Calculated properties

orthorhombic Mo15W (space group #65), neutral H interstitial, cell size N_atoms = 32
functional: PBEsol
density of states within about 0.4 eV of the Fermi level: 0.659 states/eV per atom